Calculated properties

CoCuP (F-43m, cubic) by PBEsol → c44 71.08 GPa, polycrystalline Poisson's ratio ν (Hill average) 0.355, polycrystalline longitudinal sound velocity 6.185 km s⁻¹, isotropic aggregate V_S 2.934 km s⁻¹, Debye characteristic temperature from elastic data 429.5 K
Cu2HgSnTe4 (I-42m, tetragonal) by PBEsol → c44 26.94 GPa, polycrystalline Poisson's ratio ν (Hill average) 0.334, polycrystalline longitudinal sound velocity 3.385 km s⁻¹, isotropic aggregate V_S 1.688 km s⁻¹, Debye characteristic temperature from elastic data 182.5 K
MgSe4Te2Zn5 (P3m1, trigonal) by PET-OMat-S (machine-learned potential) → c44 16.21 GPa, polycrystalline Poisson's ratio ν (Hill average) 0.311, polycrystalline longitudinal sound velocity 3.943 km s⁻¹, isotropic aggregate V_S 2.064 km s⁻¹, Debye characteristic temperature from elastic data 231.4 K
F6HgInRb (P312, trigonal) by SevenNet-0 (machine-learned potential) → c44 8.71 GPa, polycrystalline Poisson's ratio ν (Hill average) 0.321, polycrystalline longitudinal sound velocity 2.675 km s⁻¹, isotropic aggregate V_S 1.375 km s⁻¹, Debye characteristic temperature from elastic data 166.8 K
AgB2LiO4 (I-4, tetragonal) by MACE-MPA-0 (machine-learned potential) → c44 70.88 GPa, polycrystalline Poisson's ratio ν (Hill average) 0.316, polycrystalline longitudinal sound velocity 7.703 km s⁻¹, isotropic aggregate V_S 3.999 km s⁻¹, Debye characteristic temperature from elastic data 644.0 K
TiWP2 (P-3m1) by MACE-MPA-0 (machine-learned potential) → c44 225.0 GPa, polycrystalline Poisson's ratio ν (Hill average) 0.271, polycrystalline longitudinal sound velocity 7.223 km s⁻¹, isotropic aggregate V_S 4.048 km s⁻¹, Debye characteristic temperature from elastic data 550.9 K
N2NbV (P3m1, trigonal) by PET-MAD-S 1.6 (machine-learned potential) → c44 26.73 GPa, polycrystalline Poisson's ratio ν (Hill average) 0.420, polycrystalline longitudinal sound velocity 6.760 km s⁻¹, isotropic aggregate V_S 2.507 km s⁻¹, Debye characteristic temperature from elastic data 372.0 K
AlInMg5 (P4/mmm, tetragonal) by PBEsol → c44 23.88 GPa, polycrystalline Poisson's ratio ν (Hill average) 0.302, polycrystalline longitudinal sound velocity 4.882 km s⁻¹, isotropic aggregate V_S 2.601 km s⁻¹, Debye characteristic temperature from elastic data 303.9 K
magnesium tin nitride (P3m1, trigonal) by PBEsol → c44 48.16 GPa, polycrystalline Poisson's ratio ν (Hill average) 0.297, polycrystalline longitudinal sound velocity 6.277 km s⁻¹, isotropic aggregate V_S 3.373 km s⁻¹, Debye characteristic temperature from elastic data 464.8 K
Al3AsIn4P6 (R3m, rhombohedral) by PET-OMAD-S (machine-learned potential) → c44 28.92 GPa, polycrystalline Poisson's ratio ν (Hill average) 0.293, calculated Vickers hardness (empirical relation) 5.069 GPa, polycrystalline longitudinal sound velocity 5.338 km s⁻¹, isotropic aggregate V_S 2.886 km s⁻¹, Debye characteristic temperature from elastic data 334.4 K
SrMgZnIn2 (I-4m2) by MACE-MPA-0 (machine-learned potential) → c44 16.86 GPa, polycrystalline Poisson's ratio ν (Hill average) 0.331, polycrystalline longitudinal sound velocity 3.238 km s⁻¹, isotropic aggregate V_S 1.628 km s⁻¹, Debye characteristic temperature from elastic data 181.7 K
MgZn2Se3 (P31m) by PET-OMAD-S+D3(BJ) (machine-learned potential) → c44 16.43 GPa, polycrystalline Poisson's ratio ν (Hill average) 0.351, polycrystalline longitudinal sound velocity 4.282 km s⁻¹, isotropic aggregate V_S 2.051 km s⁻¹, Debye characteristic temperature from elastic data 242.0 K
Au4CaP2 (R-3m, rhombohedral) by MACE-MPA-0 (machine-learned potential) → c44 10.25 GPa, polycrystalline Poisson's ratio ν (Hill average) 0.453, polycrystalline longitudinal sound velocity 2.543 km s⁻¹, isotropic aggregate V_S 0.745 km s⁻¹, Debye characteristic temperature from elastic data 94.11 K
CuZn2Zr3 (P4mm, tetragonal) by MACE-MPA-0 (machine-learned potential) → c44 52.95 GPa, polycrystalline Poisson's ratio ν (Hill average) 0.321, polycrystalline longitudinal sound velocity 4.391 km s⁻¹, isotropic aggregate V_S 2.256 km s⁻¹, Debye characteristic temperature from elastic data 285.3 K
CsTe2Y (P-3m1, trigonal) by PET-OMat-S (machine-learned potential) → c44 14.28 GPa, polycrystalline Poisson's ratio ν (Hill average) 0.259, polycrystalline longitudinal sound velocity 3.055 km s⁻¹, isotropic aggregate V_S 1.741 km s⁻¹, Debye characteristic temperature from elastic data 167.8 K
Al2AsIn5Sb6 (R3m, rhombohedral) by PET-OMAD-S (machine-learned potential) → c44 20.52 GPa, polycrystalline Poisson's ratio ν (Hill average) 0.287, calculated Vickers hardness (empirical relation) 3.434 GPa, polycrystalline longitudinal sound velocity 3.788 km s⁻¹, isotropic aggregate V_S 2.069 km s⁻¹, Debye characteristic temperature from elastic data 216.4 K
ordered Mg0.5Hg0.5SiSb2 (I-4, tetragonal) by PET-OMAD-S (machine-learned potential) → c44 24.13 GPa, polycrystalline Poisson's ratio ν (Hill average) 0.326, polycrystalline longitudinal sound velocity 3.664 km s⁻¹, isotropic aggregate V_S 1.860 km s⁻¹, Debye characteristic temperature from elastic data 200.3 K
IrRu2W (P4/mmm, tetragonal) by SevenNet-0 (machine-learned potential) → c44 127.3 GPa, polycrystalline Poisson's ratio ν (Hill average) 0.370, polycrystalline longitudinal sound velocity 5.112 km s⁻¹, isotropic aggregate V_S 2.324 km s⁻¹, Debye characteristic temperature from elastic data 319.0 K
NZnZr2 (R-3m, rhombohedral) by PET-OMat-S (machine-learned potential) → c44 73.67 GPa, polycrystalline Poisson's ratio ν (Hill average) 0.246, polycrystalline longitudinal sound velocity 5.642 km s⁻¹, isotropic aggregate V_S 3.275 km s⁻¹, Debye characteristic temperature from elastic data 427.0 K
HfTi3Si2C6 (P3m1) by PET-OMat-S (machine-learned potential) → c44 32.53 GPa, polycrystalline Poisson's ratio ν (Hill average) 0.345, polycrystalline longitudinal sound velocity 7.028 km s⁻¹, isotropic aggregate V_S 3.422 km s⁻¹, Debye characteristic temperature from elastic data 489.1 K
ClI2K3 (P-3m1, trigonal) by MACE-MPA-0 (machine-learned potential) → c44 8.93 GPa, polycrystalline Poisson's ratio ν (Hill average) 0.277, polycrystalline longitudinal sound velocity 2.832 km s⁻¹, isotropic aggregate V_S 1.573 km s⁻¹, Debye characteristic temperature from elastic data 151.1 K
As4CdGa2Sn (I-42m, tetragonal) by PBEsol → c44 40.88 GPa, polycrystalline Poisson's ratio ν (Hill average) 0.281, polycrystalline longitudinal sound velocity 4.311 km s⁻¹, isotropic aggregate V_S 2.379 km s⁻¹, Debye characteristic temperature from elastic data 269.2 K
Ba2IrH5 (I4mm) by MACE-MPA-0 (machine-learned potential) → c44 16.12 GPa, polycrystalline Poisson's ratio ν (Hill average) 0.289, polycrystalline longitudinal sound velocity 3.158 km s⁻¹, isotropic aggregate V_S 1.721 km s⁻¹, Debye characteristic temperature from elastic data 223.0 K
ordered MgS0.2Se0.2Te0.6 (R3m, rhombohedral) by MACE-MPA-0 (machine-learned potential) → c44 11.55 GPa, polycrystalline Poisson's ratio ν (Hill average) 0.350, polycrystalline longitudinal sound velocity 4.338 km s⁻¹, isotropic aggregate V_S 2.086 km s⁻¹, Debye characteristic temperature from elastic data 223.3 K